Formula; Symmetry; Case; Method; Remark; Result
monoclinic hafnium dioxide; -; nearest-neighbor Ba(Hf)–F(i) pair, ground-state configuration in each charge state; DD-r2SCAN; not checked against measurements; "lowest principal value of the force dipole tensor at defect charge q = -3, Fermi level at the top of the valence band (positive when it dilates the crystal) 28.4 eV; second-largest principal value of the elastic dipole tensor Pij at q = -3 with the Fermi level at the valence band edge (positive sign for expansion) 31.5 eV; largest eigenvalue of the defect force-dipole tensor at charge -3, with the Fermi level at the valence band edge (positive when the defect expands the lattice) 42.9 eV"
amorphous oxide with a metal composition of In:Ga:Zn = 1:1:2; -; "Zn atom (neighbours O at 1.96, 2.00 and 2.01 Å; H at 1.60 Å; nearest metal Zn at 2.73 Å; 1.6 Å from the defect) at an O vacancy holding one H (charge -1; as H on metal; the missing O was bonded to 1 Ga and 2 Zn; nearest metals Zn at 1.6 Å, Ga at 1.7 Å, Zn at 2.1 Å, Zn at 3.2 Å and Ga at 3.3 Å)"; HSE06 ΔSCF on r2SCAN geometries; "not checked against measurements; a learned potential made the glass; it may ionize in a larger cell; metals trap two of the electrons, and in HSE06 such forms are almost never as stable as charge +1; without the cell's charged background, about 0.2 eV higher per unit of positive charge"; Zn 2p XPS binding energy shift vs. the mean over Zn atoms in the defect-free film -0.09 eV
zero-bias MIM junction of FE Hf0.5Zr0.5O2(001) (Pca2_1) with Pt(110) on both sides; -; idealized single-domain stack with sharp interfaces, ordered alloy film of 8 cation planes, its in-plane lattice imposed on cubic close-packed Pt, polarization taken as the change from cubic fluorite; RPBE on r2SCAN+rVV10 geometries; "the same calculation in r2SCAN+rVV10 missed its lab check; the electrode is strained by up to 5.7%; an electrode reconstructed; includes any change in the interface's bonding"; electron barrier with polarization pointing away from the electrode minus that with it pointing toward the electrode -0.81 eV
reaction Al(C2H5)3* → Al(C2H5)2* + C2H5* on Al-terminated γ-TiAl(110) precovered with 2.9 CH3CH(CH3)O per nm²; -; 1.37 nm² surface supercell; harmonic transition-state theory on RPBE//rev-vdW-DF2; "it may split as it lands; the saddle has no imaginary mode on a rigid slab; may be too fast, as any rise to the separated fragments isn't counted; the reactant is unbound in this method, so this means little"; "log10(kf/s⁻¹) at 200 °C 8.3; log10(kf/s⁻¹) at 300 °C 8.9; log10(kf/s⁻¹) at 400 °C 9.3"
one S atom on free-standing monolayer 1H-MoS2 with O in place of one S of the upper face; -; -; rev-vdW-DF2 on r2SCAN+rVV10 geometries; "r2SCAN+rVV10 missed the one such barrier measured; bonds of the sheet break open; the guest pulls one of the sheet's atoms from its place; the atom probably desorbs more easily than it passes; changing places with one of the sheet's atoms may be far easier; partly strain, at r2SCAN+rVV10's lattice constant"; "above-to-below crossing barrier from the landing site 5.01 eV; translocation barrier from the lower-side landing site 5.00 eV"
complex of MoO(C2H5)F3 with Zn(C2H5)F formed when MoOF4 and Zn(C2H5)2 exchange ligands in the gas phase; -; 2S+1 = 1; ωB97X-D3(BJ); -; "Zn–F distance (bond formed in the reaction) 1.97 Å; bond order (Mayer) of the Zn–F bond formed on going from reactants to products 0.35"
polar Pca2₁ phase of Hf0.5Zr0.5O2 with 3.12 cat.% Mg and compensating vacancies on 1.56% of O sites; -; (001) film, biaxial strain ε = +1%, one Zr16Hf15MgO63 quasirandom cell, lowest-lying unconstrained +P to −P path found, 32 f.u.; HSE06 on r2SCAN+rVV10 geometries; "not checked against measurements; the path passes a structure below both polar states; the saddle is unconfirmed"; ΔEsw (switching barrier) 4.9 meV per formula unit
β-Ga2O3; C2/m; Be on Ga's site next to Zr on Ga's site, charge +1, spin 1/2, on the Ga site with 4 O at a mean 1.84 Å and the Ga site with 6 O at a mean 2.00 Å, about C1 symmetry, nucleus: Ga with 6 O at 1.91 to 2.11 Å, 2.11 Å from the atom with the most spin; DD-PBE0 on HSE06 geometries; -; "⁶⁹Ga quadrupole coupling constant 23.4 MHz; integrated spin magnetization in the atom's Voronoi volume -0.006 electrons"
HfAl2O5 with an amorphous structure; -; reaction Hf-O + H2 → Hf-H + H-O of one molecule with one Hf-O bond, representative Hf–O bond of 2.11 Å, attacked Hf 8-coordinated by O, leaving O bonded to 2 Al and 1 Hf at 106° and 113° to the bond, transition state; r2SCAN+rVV10; "a learned potential made the glass; other bonds change too; the attacked bond doesn't fully break"; "ν_imag (rest of the glass frozen) 263 cm⁻¹; Hf(attacked)–O(leaving) distance 2.35 Å; internuclear distance r between the target hafnium and the molecule's hydrogen atom that attacks it 1.90 Å; distance between the attacking H of the molecule and the transferred H 1.09 Å; distance between the leaving-group oxygen and the transferring hydrogen 1.13 Å"
amorphous SiOₓ with x = 1.75 (modelled as Si40O70); -; one triplet O2 molecule, at one cell's lowest site, centred 3.24 Å from the nearest atom of the undisturbed glass, closest contact O to O 3.17 Å; PBE0-D3(BJ) on r2SCAN+rVV10 geometries; "not checked against measurements; the glass is a bond-switching model; the search can miss sites where the gas takes an electron or reacts"; E(host + dissolved gas) − E(host) − E(free gas) -0.25 eV
ceria (CeO2); Fm-3m; interstitial Au, with the pure elements as reservoirs; rev-vdW-DF2 with HSE06 band edges; "a lower state may be missing; not checked against measurements"; "defect formation energy E^f for a mid-gap Fermi level 4.49 eV; favoured charge state with the Fermi energy at the middle of the band gap 1 e"
gaseous ZnMe(OSiH3); -; name: methyl(siloxo)zinc; binary-encounter-Bethe (BEB) theory on G0W0 levels//ωB97X-D3(BJ); not checked against measurements; peak position of the electron-impact ionization cross section 82 eV